Relaxed structures from a DFT study of C on Si's site near the interface of nitrided SiO2 on the polar faces of 4H-SiC

They can include metastable forms and reference structures, such as a clean host or a free molecule. Learned potentials proposed many of the starting structures, and made any amorphous part.

A periodic cell (C84H3N13O62Si121, charge +1, net moment 1 μB), relaxed in r2SCAN:
283
Lattice="11.0972 0 0 -0.4268 11.089 0 -0.4669 -0.38 26.8402" pbc="T T T"
C 7.98 0.696 0.548
C 2.023 2.056 0.71
C 3.282 7.287 0.699
C 0.204 7.942 0.688
C 10.123 2.936 0.797
C 6.337 6.51 0.759
N 4.999 1.372 0.931
C 1.209 5.053 0.867
N 8.369 8.78 0.894
N 5.4 9.561 0.873
N 2.444 10.244 0.946
N 10.538 10.966 0.902
N 7.089 3.602 0.978
N 4.188 4.279 0.979
N 9.244 5.819 1.014
Si 9.722 1.131 1.306
Si 5.023 7.847 1.281
Si 1.988 8.546 1.335
Si 10.041 9.283 1.295
Si 7.098 10.002 1.255
Si 1.572 0.321 1.356
Si 6.675 1.896 1.352
Si 3.751 2.583 1.362
Si 0.758 3.326 1.423
Si 8.771 4.13 1.432
Si 5.837 4.771 1.438
Si 2.939 5.511 1.425
Si 8.043 7.07 1.408
Si 4.133 10.752 1.362
Si -0.164 6.244 1.466
C 9.678 1.127 3.217
C 6.703 1.85 3.249
C 4.988 7.766 3.204
C 1.986 8.492 3.236
C 10.12 9.233 3.216
C 7.123 10.021 3.191
C 1.572 0.373 3.253
C 3.706 2.585 3.265
C 0.74 3.327 3.296
C 8.825 4.081 3.304
C 5.849 4.821 3.31
C 2.876 5.557 3.299
C -0.125 6.28 3.322
C 7.974 7.05 3.286
C 4.136 10.727 3.255
Si 8.831 10.48 3.844
Si 6.271 0.132 3.879
Si 3.281 0.863 3.892
Si 0.294 1.598 3.883
Si 8.4 2.346 3.889
Si 5.418 3.082 3.901
Si 2.447 3.823 3.914
Si 10.541 4.554 3.922
Si 7.551 5.321 3.924
Si 4.576 6.056 3.907
Si 1.585 6.78 3.908
Si 9.685 7.531 3.906
Si 6.693 8.29 3.861
Si 3.705 8.999 3.864
Si 0.716 9.734 3.873
C 6.27 0.129 5.786
C 3.284 0.866 5.795
C 0.293 1.6 5.784
C 8.404 2.342 5.788
C 5.422 3.084 5.8
C 2.44 3.827 5.808
C 10.542 4.56 5.809
C 7.55 5.316 5.811
C 4.572 6.055 5.802
C 1.582 6.783 5.804
C 9.682 7.528 5.798
C 6.687 8.274 5.777
C 3.706 8.996 5.777
C 0.722 9.731 5.78
C 8.83 10.472 5.758
Si 1.576 0.366 6.397
Si 9.681 1.101 6.391
Si 6.699 1.849 6.415
Si 3.716 2.591 6.415
Si 0.728 3.326 6.406
Si 8.825 4.074 6.404
Si 5.843 4.816 6.422
Si 2.868 5.557 6.42
Si -0.133 6.295 6.408
Si 7.971 7.043 6.418
Si 4.987 7.776 6.419
Si 2.003 8.506 6.418
Si 10.111 9.25 6.406
Si 7.123 9.989 6.405
Si 4.137 10.72 6.411
C 1.579 0.36 8.294
C 9.682 1.095 8.28
C 6.698 1.852 8.311
C 3.719 2.594 8.313
C 0.727 3.327 8.305
C 8.819 4.078 8.287
C 5.838 4.812 8.317
C 2.869 5.555 8.314
C -0.138 6.297 8.294
C 7.974 7.038 8.319
C 4.983 7.769 8.32
C 2 8.505 8.322
C 10.115 9.251 8.304
C 7.124 9.983 8.307
C 4.137 10.718 8.315
Si -0.123 -0.118 8.93
Si 7.977 0.617 8.934
Si 4.992 1.355 8.943
Si 2.018 2.072 8.897
Si 10.081 2.827 8.863
Si 7.119 3.582 8.934
Si 1.155 5.085 8.893
Si 9.258 5.798 8.927
Si 6.263 6.538 8.947
Si 0.288 8.015 8.942
Si 8.413 8.765 8.945
Si 5.418 9.485 8.95
Si 4.138 4.319 8.959
Si 3.277 7.278 8.967
Si 2.429 10.226 8.951
C 10.076 2.822 10.732
C -0.111 -0.112 10.835
C 7.984 0.62 10.836
C 4.988 1.355 10.841
C 2.027 2.048 10.811
C 7.126 3.585 10.833
C 1.154 5.084 10.78
C 9.264 5.791 10.834
C 6.266 6.535 10.846
C 0.278 8.004 10.85
C 4.137 4.314 10.877
C 3.261 7.269 10.891
C 8.429 8.772 10.852
C 5.418 9.473 10.856
C 2.428 10.218 10.861
Si 0.698 3.33 11.134
Si 9.703 1.116 11.435
Si 6.697 1.859 11.448
Si 8.845 4.058 11.424
Si 7.982 7.042 11.434
Si 1.58 0.334 11.529
Si 3.709 2.582 11.487
Si 5.859 4.812 11.489
Si 2.843 5.534 11.505
Si -0.132 6.274 11.477
Si 4.978 7.744 11.502
Si 1.959 8.506 11.503
Si 10.146 9.271 11.488
Si 7.127 9.984 11.467
Si 4.145 10.715 11.466
C 0.789 3.214 12.914
C 9.729 1.143 13.332
C 6.693 1.866 13.318
C 8.903 4.029 13.343
C 8.006 7.059 13.293
C 3.68 2.554 13.399
C 5.903 4.816 13.406
C 2.817 5.505 13.44
C -0.121 6.22 13.438
C 4.94 7.718 13.419
C 1.845 8.583 13.408
C 10.293 9.322 13.423
C 7.152 9.985 13.358
C 4.16 10.7 13.353
C 1.563 0.189 13.55
Si 0.365 1.685 13.909
Si 8.413 2.336 13.928
Si 2.264 3.714 13.901
Si -0.409 4.38 13.862
Si 7.669 5.328 13.927
Si 9.701 7.587 13.941
Si 3.652 9.001 13.922
Si 6.28 0.141 13.967
Si 3.318 0.8 14.05
Si 5.431 3.099 14.016
Si 6.693 8.252 13.983
C 0.698 9.658 14.014
Si 8.865 10.526 13.968
Si 4.552 5.958 14.072
Si 1.555 6.761 14.094
C 0.73 3.251 15.102
O 7.989 5.443 15.533
H 6.699 8.226 15.462
O 3.504 8.984 15.543
N 0.692 9.456 15.54
O 8.41 2.188 15.564
N 9.467 7.802 15.631
O 8.576 10.742 15.591
N 6.317 0.403 15.708
O 3.647 0.931 15.663
O 4.554 5.667 15.707
N 5.378 3.087 15.77
N 1.67 6.858 15.853
Si 7.94 0.756 16.21
H 0.599 3.303 16.187
Si 2.091 8.552 16.206
Si 5.062 1.448 16.326
Si 9.016 6.336 16.417
O 10.416 5.489 16.637
Si -0.636 8.862 16.569
Si 5.037 4.494 16.75
Si 0.633 6.34 17.155
O 0.032 7.786 17.61
O 6.172 5.176 17.693
O 2.406 8.761 17.749
O 9.836 9.8 17.733
O 7.931 0.9 17.782
O 8.289 6.751 17.762
O 4.896 1.517 17.938
O 3.95 3.948 17.858
Si 6.926 6.343 18.522
O 1.164 5.75 18.581
O 6.038 7.688 18.658
O 0.361 0.684 18.813
Si 4.032 2.618 18.801
O 2.539 2.075 19.072
Si 10.07 10.508 19.171
Si 7.66 0.391 19.288
Si 2.457 8.964 19.338
O 6.066 10.347 19.314
O 2.171 10.536 19.579
Si 1.741 0.821 19.661
Si 5.561 8.838 19.698
O 9.053 -0.248 19.75
O 3.965 8.735 19.836
O 7.465 5.795 19.932
Si 0.698 6.44 20.02
O 1.439 7.902 20.038
O 10.159 6.251 20.109
O 7.465 1.736 20.156
O 4.715 2.847 20.235
O -0.335 9.829 20.512
Si 8.837 5.526 20.756
O 8.98 3.899 20.872
O 6.176 8.448 21.133
O 1.313 0.943 21.233
Si 7.981 2.709 21.359
O 1.22 5.721 21.376
Si 5.188 2.631 21.765
Si 0.195 10.668 21.826
O 6.616 3.38 21.943
O 7.547 10.445 22.124
O 5.469 1.078 22.155
O 8.585 6.143 22.217
O 8.724 1.821 22.497
Si 6.576 9.21 22.485
O 10.492 -0.084 22.793
O 4.037 3.129 22.767
O 1.285 9.916 22.765
Si 8.955 0.294 22.995
Si 1.314 5.8 22.986
O 5.29 9.808 23.256
O 7.339 8.176 23.42
Si 5.277 0.244 23.531
O 1.861 4.378 23.496
Si 7.733 6.625 23.482
O 2.363 6.936 23.451
O 6.399 5.723 23.666
O -0.081 6.118 23.732
O 3.712 0.253 23.846
Si 3.2 3.673 24.029
Si 2.039 10.371 24.134
O 8.585 -0.014 24.559
O 4.599 7.334 24.723
O 6.12 0.87 24.788
O 4.196 4.7 24.788
Si 5.302 5.873 24.834
O 8.645 6.556 24.796
Si 3 7.543 24.796
O 2.582 9.081 24.921
O 1.504 0.141 25.104
O 2.642 2.554 25.062
Si 10.128 6.052 25.084
O -0.057 2.164 25.204
O 8.266 2.353 25.344
Si 7.587 0.856 25.508
O 9.964 4.471 25.459
Si 1.423 1.659 25.666
Si 9.726 2.909 25.813
O 2.517 6.722 26.122
O -0.288 7.138 26.121
O 6.14 5.856 26.213
H 0.785 4.681 26.616

A periodic cell (C84H3N13O62Si121, charge -1, net moment 1 μB), relaxed in r2SCAN:
283
Lattice="11.0972 0 0 -0.4268 11.089 0 -0.4669 -0.38 26.8402" pbc="T T T"
C 7.983 0.692 0.547
C 2.022 2.054 0.711
C 3.287 7.285 0.704
C 0.206 7.94 0.694
C 10.124 2.937 0.799
C 6.339 6.511 0.765
N 5.001 1.374 0.925
C 1.212 5.05 0.866
N 8.369 8.781 0.894
N 5.399 9.557 0.867
N 2.446 10.241 0.943
N 10.539 10.963 0.902
N 7.087 3.6 0.974
N 4.189 4.279 0.978
N 9.247 5.816 1.011
Si 9.721 1.135 1.312
Si 5.024 7.849 1.29
Si 1.992 8.542 1.342
Si 10.042 9.28 1.302
Si 7.094 10.005 1.261
Si 1.573 0.317 1.366
Si 6.681 1.89 1.363
Si 3.753 2.581 1.367
Si 0.758 3.326 1.427
Si 8.772 4.123 1.442
Si 5.84 4.771 1.442
Si 2.939 5.511 1.432
Si 8.047 7.071 1.415
Si 4.14 10.752 1.372
Si -0.161 6.24 1.475
C 9.679 1.124 3.218
C 4.991 7.766 3.208
C 1.99 8.49 3.238
C 10.123 9.228 3.214
C 7.127 10.022 3.192
C 1.577 0.372 3.253
C 6.706 1.85 3.252
C 3.709 2.583 3.264
C 0.743 3.325 3.297
C 8.828 4.079 3.308
C 5.853 4.821 3.308
C 2.878 5.557 3.3
C -0.123 6.279 3.326
C 7.975 7.048 3.287
C 4.141 10.725 3.258
Si 6.275 0.133 3.876
Si 3.286 0.86 3.891
Si 0.298 1.591 3.886
Si 8.404 2.345 3.886
Si 5.424 3.082 3.904
Si 2.453 3.821 3.917
Si 10.543 4.553 3.924
Si 7.556 5.32 3.926
Si 4.582 6.053 3.91
Si 1.588 6.778 3.906
Si 9.686 7.529 3.908
Si 6.701 8.289 3.866
Si 3.707 9 3.866
Si 0.719 9.733 3.875
Si 8.839 10.476 3.85
C 6.281 0.125 5.787
C 3.294 0.862 5.792
C 0.304 1.596 5.782
C 8.416 2.338 5.787
C 5.434 3.082 5.797
C 2.45 3.824 5.805
C 10.553 4.555 5.808
C 7.56 5.313 5.812
C 4.582 6.052 5.803
C 1.591 6.778 5.804
C 9.691 7.524 5.8
C 6.697 8.271 5.779
C 3.715 8.992 5.779
C 0.73 9.725 5.777
C 8.84 10.469 5.76
Si 1.584 0.359 6.397
Si 9.694 1.098 6.395
Si 6.711 1.848 6.416
Si 3.729 2.589 6.416
Si 0.739 3.322 6.412
Si 8.836 4.071 6.408
Si 5.853 4.812 6.426
Si 2.877 5.552 6.423
Si -0.125 6.29 6.412
Si 7.981 7.039 6.423
Si 4.996 7.773 6.423
Si 2.01 8.502 6.42
Si 10.12 9.247 6.41
Si 7.134 9.986 6.409
Si 4.146 10.718 6.412
C 1.586 0.352 8.282
C 9.69 1.093 8.28
C 6.707 1.851 8.312
C 3.73 2.591 8.302
C 0.738 3.321 8.302
C 8.829 4.076 8.287
C 5.846 4.81 8.321
C 2.876 5.552 8.312
C -0.131 6.293 8.295
C 7.981 7.035 8.324
C 4.989 7.767 8.324
C 2.006 8.5 8.323
C 10.122 9.248 8.309
C 7.131 9.982 8.312
C 4.143 10.716 8.315
Si -0.114 -0.118 8.933
Si 7.987 0.617 8.939
Si 4.998 1.356 8.942
Si 2.033 2.061 8.901
Si 10.095 2.825 8.875
Si 7.131 3.581 8.94
Si 1.162 5.077 8.904
Si 9.268 5.792 8.936
Si 0.293 8.008 8.949
Si 8.421 8.763 8.95
Si 4.142 4.314 8.96
Si 6.27 6.536 8.951
Si 3.282 7.273 8.971
Si 5.424 9.485 8.953
Si 2.432 10.223 8.951
C 10.086 2.822 10.729
C -0.108 -0.109 10.838
C 7.989 0.622 10.84
C 4.992 1.357 10.84
C 2.04 2.038 10.77
C 7.135 3.587 10.839
C 1.16 5.081 10.774
C 9.27 5.788 10.841
C 4.139 4.313 10.878
C 6.269 6.536 10.85
C 3.264 7.268 10.893
C 0.28 7.999 10.857
C 8.431 8.772 10.858
C 5.421 9.475 10.859
C 2.428 10.216 10.861
Si 0.732 3.306 11.179
Si 9.71 1.13 11.443
Si 6.699 1.861 11.448
Si 8.864 4.051 11.445
Si 7.99 7.038 11.44
Si 1.586 0.351 11.525
Si 3.694 2.577 11.48
Si 5.861 4.81 11.489
Si 2.836 5.531 11.509
Si -0.121 6.258 11.496
Si 4.978 7.745 11.501
Si 1.961 8.506 11.503
Si 10.152 9.275 11.49
Si 7.13 9.989 11.467
Si 4.143 10.719 11.464
C 0.741 3.262 12.908
C 9.724 1.156 13.344
C 6.682 1.871 13.321
C 8.006 7.063 13.302
C 3.656 2.564 13.398
C 8.9 4.037 13.367
C 5.896 4.82 13.41
C 2.809 5.51 13.447
C 4.939 7.722 13.421
C 1.842 8.594 13.413
C 10.292 9.332 13.429
C 7.152 9.991 13.361
C 4.155 10.706 13.354
C -0.129 6.221 13.458
C 1.553 0.21 13.55
Si 0.361 1.755 13.942
Si 8.405 2.346 13.927
Si 2.204 3.713 13.925
Si -0.375 4.338 13.921
Si 7.669 5.327 13.932
Si 9.71 7.587 13.942
Si 3.65 9.007 13.918
Si 6.273 0.145 13.959
Si 3.304 0.811 14.038
Si 5.408 3.103 14.003
Si 6.693 8.256 13.979
C 0.696 9.681 14.009
Si 8.869 10.542 13.967
Si 4.54 5.96 14.067
Si 1.545 6.763 14.087
C 0.722 3.26 15.229
O 7.967 5.464 15.548
H 6.694 8.234 15.461
O 3.505 8.982 15.544
O 8.389 2.192 15.57
N 9.467 7.816 15.638
N 0.695 9.47 15.551
O 8.568 10.742 15.598
N 6.306 0.401 15.709
O 3.638 0.931 15.66
O 4.557 5.681 15.712
N 5.366 3.09 15.768
N 1.658 6.862 15.859
Si 7.929 0.757 16.2
Si 2.088 8.551 16.198
Si 5.051 1.449 16.312
H 0.701 3.252 16.319
Si 8.997 6.358 16.42
Si -0.632 8.873 16.566
Si 5.028 4.496 16.738
O 10.384 5.511 16.687
Si 0.619 6.353 17.154
O 0.036 7.806 17.623
O 6.158 5.173 17.703
O 2.425 8.746 17.748
O 9.836 9.81 17.738
O 7.921 0.895 17.778
O 8.256 6.789 17.761
O 4.885 1.517 17.932
O 3.944 3.956 17.86
Si 6.905 6.35 18.515
O 1.159 5.763 18.587
O 5.997 7.682 18.673
O 0.332 0.711 18.829
Si 4.025 2.62 18.787
O 2.527 2.085 19.067
Si 10.057 10.518 19.171
Si 7.648 0.391 19.279
Si 2.443 8.97 19.33
O 6.051 10.348 19.319
O 2.144 10.543 19.554
Si 1.726 0.834 19.653
Si 5.541 8.843 19.707
O 9.036 -0.252 19.753
O 7.453 5.805 19.928
O 3.945 8.76 19.865
Si 0.687 6.452 20.016
O 1.426 7.916 20.045
O 7.455 1.736 20.15
O 10.146 6.261 20.11
O 4.702 2.836 20.23
O -0.345 9.846 20.516
Si 8.824 5.533 20.749
O 8.966 3.904 20.863
O 6.167 8.454 21.139
O 1.319 0.953 21.231
Si 7.968 2.711 21.351
O 1.205 5.733 21.375
Si 5.177 2.627 21.759
Si 0.193 10.683 21.827
O 6.604 3.384 21.931
O 7.553 10.441 22.126
O 5.472 1.079 22.156
O 8.575 6.142 22.214
O 8.711 1.824 22.488
Si 6.576 9.212 22.491
O 10.49 -0.062 22.791
O 4.025 3.125 22.76
O 1.283 9.928 22.762
Si 8.95 0.301 23
Si 1.301 5.806 22.987
O 5.295 9.814 23.261
O 2.343 6.946 23.449
O 7.338 8.172 23.418
Si 5.282 0.251 23.539
O 1.858 4.384 23.48
Si 7.73 6.619 23.487
O 6.396 5.718 23.664
O -0.094 6.114 23.73
O 3.714 0.259 23.839
Si 3.191 3.673 24.026
Si 2.04 10.38 24.135
O 8.579 -0.015 24.556
O 4.592 7.331 24.682
O 6.127 0.877 24.787
O 4.191 4.699 24.773
Si 5.296 5.875 24.833
O 8.643 6.552 24.796
Si 2.996 7.546 24.795
O 2.59 9.087 24.906
O 2.629 2.555 25.05
O 1.503 0.147 25.096
Si 10.126 6.047 25.097
O -0.062 2.158 25.197
O 8.272 2.349 25.338
O 9.963 4.464 25.447
Si 7.592 0.855 25.527
Si 1.417 1.661 25.679
Si 9.729 2.905 25.826
O 2.526 6.726 26.118
O -0.287 7.137 26.117
O 6.127 5.872 26.208
H 0.789 4.679 26.616

A periodic cell (C84H3N13O62Si121, charge -2), relaxed in r2SCAN:
283
Lattice="11.0972 0 0 -0.4268 11.089 0 -0.4669 -0.38 26.8402" pbc="T T T"
C 7.984 0.704 0.546
C 2.026 2.065 0.712
C 3.289 7.295 0.701
C 0.208 7.953 0.694
C 10.127 2.945 0.797
C 6.338 6.521 0.763
N 5.003 1.385 0.924
C 1.214 5.064 0.862
N 8.374 8.792 0.89
N 5.404 9.569 0.865
N 2.449 10.255 0.941
N 10.542 10.975 0.897
N 7.092 3.613 0.97
N 4.192 4.291 0.971
N 9.248 5.831 1.006
Si 9.726 1.141 1.316
Si 5.027 7.86 1.295
Si 1.996 8.556 1.343
Si 10.044 9.294 1.305
Si 7.1 10.013 1.267
Si 1.574 0.33 1.368
Si 6.683 1.903 1.363
Si 3.757 2.595 1.369
Si 0.762 3.338 1.43
Si 8.776 4.138 1.441
Si 5.84 4.783 1.442
Si 2.943 5.521 1.433
Si 8.047 7.084 1.413
Si 4.143 10.762 1.373
Si -0.159 6.253 1.475
C 9.683 1.138 3.216
C 6.711 1.861 3.246
C 4.994 7.779 3.206
C 1.993 8.503 3.233
C 10.126 9.244 3.213
C 7.129 10.034 3.192
C 1.58 0.384 3.251
C 3.714 2.597 3.259
C 0.746 3.339 3.293
C 8.831 4.093 3.301
C 5.856 4.835 3.303
C 2.882 5.57 3.297
C -0.12 6.294 3.32
C 7.979 7.062 3.283
C 4.144 10.738 3.254
Si 6.277 0.145 3.885
Si 3.291 0.873 3.899
Si 0.301 1.608 3.889
Si 8.408 2.358 3.893
Si 5.431 3.093 3.905
Si 2.455 3.834 3.917
Si 10.546 4.568 3.924
Si 7.559 5.332 3.93
Si 4.584 6.068 3.912
Si 1.59 6.793 3.913
Si 9.69 7.543 3.914
Si 6.701 8.302 3.871
Si 3.71 9.012 3.872
Si 0.724 9.743 3.881
Si 8.838 10.491 3.854
C 6.281 0.137 5.787
C 3.297 0.875 5.787
C 0.305 1.609 5.776
C 8.418 2.352 5.785
C 5.439 3.096 5.788
C 2.453 3.838 5.796
C 10.552 4.572 5.799
C 7.562 5.328 5.806
C 4.585 6.066 5.796
C 1.591 6.793 5.8
C 9.691 7.541 5.796
C 6.697 8.284 5.778
C 3.714 9.005 5.777
C 0.731 9.739 5.775
C 8.84 10.481 5.758
Si 1.587 0.373 6.406
Si 9.696 1.111 6.403
Si 6.713 1.861 6.424
Si 3.734 2.603 6.415
Si 0.739 3.338 6.41
Si 8.837 4.085 6.413
Si 5.857 4.827 6.43
Si 2.88 5.567 6.423
Si -0.126 6.307 6.417
Si 7.983 7.054 6.431
Si 4.996 7.787 6.432
Si 2.011 8.516 6.433
Si 10.122 9.262 6.423
Si 7.134 9.999 6.42
Si 4.145 10.731 6.425
C 1.591 0.372 8.277
C 9.697 1.105 8.276
C 6.712 1.863 8.309
C 3.743 2.61 8.283
C 0.738 3.344 8.28
C 8.831 4.091 8.28
C 5.853 4.827 8.313
C 2.882 5.571 8.297
C -0.132 6.314 8.288
C 7.985 7.052 8.321
C 4.992 7.783 8.322
C 2.007 8.518 8.324
C 10.126 9.265 8.31
C 7.136 9.994 8.313
C 4.144 10.729 8.317
Si 7.995 0.63 8.948
Si 5 1.369 8.949
Si 2.042 2.09 8.89
Si 10.099 2.839 8.873
Si 7.135 3.595 8.944
Si 1.167 5.101 8.894
Si 9.269 5.807 8.943
Si -0.103 -0.101 8.956
Si 4.147 4.332 8.956
Si 6.274 6.553 8.96
Si 3.282 7.29 8.982
Si 0.296 8.028 8.966
Si 8.428 8.777 8.968
Si 5.427 9.5 8.967
Si 2.429 10.243 8.978
C 2.055 2.088 10.724
C 10.092 2.834 10.716
C 1.17 5.116 10.745
C -0.088 -0.095 10.846
C 7.999 0.632 10.838
C 4.996 1.367 10.837
C 7.14 3.597 10.834
C 9.268 5.799 10.837
C 6.273 6.553 10.85
C 4.152 4.337 10.856
C 3.266 7.285 10.895
C 0.282 8.012 10.861
C 8.441 8.78 10.869
C 5.426 9.489 10.862
C 2.42 10.235 10.876
Si 0.745 3.339 11.148
Si 8.873 4.058 11.446
Si 9.73 1.133 11.451
Si 6.705 1.867 11.45
Si 3.704 2.605 11.473
Si 5.865 4.826 11.486
Si 2.843 5.546 11.503
Si -0.121 6.264 11.499
Si 7.992 7.046 11.457
Si 4.974 7.762 11.515
Si 1.958 8.516 11.544
Si 10.164 9.286 11.528
Si 7.142 9.997 11.48
Si 4.133 10.723 11.481
Si 1.607 0.42 11.57
C 0.735 3.357 12.865
C 9.757 1.167 13.342
C 6.697 1.871 13.318
C 7.982 7.037 13.318
C 1.645 0.556 13.395
C 3.729 2.63 13.376
C 8.897 4.033 13.361
C 5.907 4.832 13.399
C 2.828 5.489 13.436
C -0.153 6.194 13.435
C 4.93 7.732 13.427
C 7.166 9.993 13.367
C 4.142 10.716 13.364
C 1.788 8.457 13.455
C 10.266 9.235 13.459
Si 0.427 1.822 13.858
Si 8.427 2.336 13.921
Si 2.224 3.72 13.883
Si -0.373 4.355 13.89
Si 7.656 5.311 13.926
Si 3.6 9.007 13.912
Si 6.269 0.14 13.951
Si 3.295 0.892 13.982
Si 5.432 3.126 13.982
Si 9.697 7.533 13.951
Si 6.685 8.257 13.984
Si 8.914 10.534 13.964
Si 4.545 5.965 14.055
Si 1.526 6.683 14.079
C 0.542 9.041 14.149
C 0.757 3.291 15.182
H 6.689 8.24 15.467
O 3.473 8.921 15.549
O 3.637 0.971 15.625
O 8.399 2.183 15.568
O 7.919 5.396 15.557
N 0.658 9.273 15.612
O 8.588 10.729 15.599
N 6.313 0.396 15.703
O 4.566 5.681 15.709
N 9.453 7.707 15.668
N 5.391 3.095 15.758
N 1.639 6.732 15.878
Si 7.941 0.742 16.18
Si 2.09 8.413 16.212
Si 5.052 1.451 16.276
H 0.752 3.258 16.272
Si 8.975 6.254 16.428
Si 10.449 8.708 16.64
Si 5.013 4.481 16.722
O 10.348 5.384 16.715
Si 0.598 6.216 17.166
O 6.11 5.141 17.744
O -0.016 7.636 17.712
O 7.936 0.866 17.768
O 3.91 3.925 17.831
O 8.248 6.695 17.781
O 2.421 8.591 17.767
O 9.837 9.691 17.785
O 4.893 1.502 17.907
Si 6.882 6.314 18.528
O 1.152 5.642 18.614
Si 4.001 2.584 18.743
O 5.996 7.666 18.675
O 0.293 0.652 18.834
O 2.512 2.015 19.015
Si 10.031 10.451 19.185
Si 7.636 0.359 19.254
Si 2.429 8.89 19.328
O 6.025 10.331 19.309
O 2.102 10.465 19.503
Si 1.712 0.771 19.611
Si 5.527 8.824 19.701
O 8.58 10.782 19.754
O 3.933 8.73 19.886
O 7.415 5.799 19.965
Si 0.67 6.386 20.006
O 7.439 1.697 20.143
O 10.128 6.217 20.122
O 1.42 7.847 20.07
O 4.65 2.801 20.209
O -0.37 9.804 20.548
Si 8.8 5.506 20.751
O 8.936 3.875 20.852
O 6.162 8.45 21.137
O 1.344 0.906 21.202
Si 7.935 2.685 21.333
O 1.179 5.677 21.384
Si 5.139 2.606 21.73
Si 0.19 10.667 21.826
O 6.566 3.362 21.901
O 5.441 1.062 22.149
O 7.563 10.421 22.139
O 8.579 6.101 22.23
O 8.673 1.817 22.492
Si 6.576 9.199 22.488
O 3.999 3.117 22.744
O 10.496 -0.028 22.789
O 1.268 9.915 22.78
Si 8.948 0.301 23
Si 1.286 5.79 22.987
O 5.301 9.807 23.268
O 2.332 6.933 23.44
O 7.33 8.15 23.412
Si 5.278 0.242 23.537
O 1.841 4.377 23.515
Si 7.729 6.599 23.488
O 6.397 5.695 23.669
O -0.101 6.119 23.737
O 3.714 0.239 23.856
Si 3.186 3.662 24.023
Si 2.032 10.369 24.144
O 8.587 -0.012 24.562
O 4.584 7.319 24.657
O 6.131 0.879 24.776
O 4.194 4.683 24.768
Si 5.291 5.866 24.828
O 8.635 6.552 24.804
Si 2.989 7.532 24.784
O 2.577 9.071 24.912
O 2.639 2.538 25.049
O 1.499 0.141 25.107
Si 10.121 6.052 25.102
O -0.056 2.165 25.201
O 8.274 2.353 25.335
O 9.963 4.467 25.449
Si 7.593 0.859 25.523
Si 1.42 1.658 25.683
Si 9.73 2.909 25.826
O 2.535 6.716 26.115
O -0.289 7.147 26.118
O 6.117 5.884 26.204
H 0.792 4.693 26.613
